Within r2SCAN meta-GGA, CuMg2GaS4 in I-42m, tetragonal is found to have a ΔE_f of -1.16 eV/atom.